Calculated properties

According to DFT-r2SCAN, InNi₄Sb (space group Cmcm, #63) has a unit-cell parameter a of 3.744 Å, a b of 17.54 Å, a lattice parameter c of 5.134 Å, a density ρ of 9.284 g/cm3, an average nearest-neighbor distance of 2.514 Å and a min. internuclear distance of 2.424 Å.
According to HISS, AlGaCa₆(100) (space group I4/mmm, #139) (7.9 Å thick film) (remark: doubtful: it includes the strain energy of another functional's geometry) has a γ_surf of 0.6 J m⁻².